DFT results

amorphous In-Ga-Zn oxide (In:Ga:Zn = 1:4:1), defect-free by r2SCAN with semicore states (remark: such values missed their lab check; a learned potential made the glass) → mean size of the quadrupole coupling C_Q of ⁶⁷Zn (highest of 8 quenched samples) 27.4 MHz, scatter (1σ) of the mean size of the quadrupole coupling C_Q of ⁶⁷Zn (over 8 quenched samples) 2.2 MHz, mean size of the quadrupole coupling C_Q of ⁷¹Ga (mean over 8 quenched samples) 17.6 MHz, mean size of the quadrupole coupling C_Q of ⁷¹Ga (lowest of 8 quenched samples) 17.2 MHz, mean size of the quadrupole coupling C_Q of ⁷¹Ga (highest of 8 quenched samples) 18.7 MHz, scatter (1σ) of the mean size of the quadrupole coupling C_Q of ⁷¹Ga (over 8 quenched samples) 0.5 MHz
amorphous In-Ga-Zn oxide (In:Ga:Zn = 5:1:3), 24 Zn atoms, defect-free, quenched sample 5 by r2SCAN with semicore states (remark: such values missed their lab check; a learned potential made the glass) → mean size of the quadrupole coupling C_Q of ⁶⁷Zn (over all) 21.0 MHz, mean size of the quadrupole coupling C_Q of ⁶⁷Zn (over the 17 bonded to 4 O) 21.9 MHz, mean size of the quadrupole coupling C_Q of ⁶⁷Zn (over the 7 bonded to 5 O) 19.0 MHz
amorphous In-Zn oxide (In:Zn = 1:3), defect-free by r2SCAN (remark: such values missed their lab check; a learned potential made the glass) → mean size of the quadrupole coupling C_Q of ⁶⁷Zn (highest of 7 quenched samples) 21.4 MHz, scatter (1σ) of the mean size of the quadrupole coupling C_Q of ⁶⁷Zn (over 7 quenched samples) 0.9 MHz
a-InGaZnO (In:Ga:Zn = 5:1:6), 36 Zn atoms, undefected host, quenched structure no. 7 by r2SCAN with semicore states (remark: such values missed their lab check; a learned potential made the glass) → mean size of the quadrupole coupling C_Q of ⁶⁷Zn (over all) 21.2 MHz, mean size of the quadrupole coupling C_Q of ⁶⁷Zn (over the 27 bonded to 4 O) 22.0 MHz, mean size of the quadrupole coupling C_Q of ⁶⁷Zn (over the 8 bonded to 5 O) 18.7 MHz
amorphous In-Zn-O with In:Zn = 1:2, without defects by r2SCAN (remark: such values missed their lab check; a learned potential made the glass) → mean size of the quadrupole coupling C_Q of ⁶⁷Zn (highest of 7 quenched samples) 22.1 MHz, scatter (1σ) of the mean size of the quadrupole coupling C_Q of ⁶⁷Zn (over 7 quenched samples) 1.0 MHz
amorphous In-Zn-O with In:Zn = 5:1, 12 Zn atoms, undefected host, quenched structure no. 3 by r2SCAN with semicore states (remark: such values missed their lab check; a learned potential made the glass) → mean size of the quadrupole coupling C_Q of ⁶⁷Zn (over all) 18.9 MHz, mean size of the quadrupole coupling C_Q of ⁶⁷Zn (over the 8 bonded to 4 O) 20.5 MHz, mean size of the quadrupole coupling C_Q of ⁶⁷Zn (over the 4 bonded to 5 O) 15.5 MHz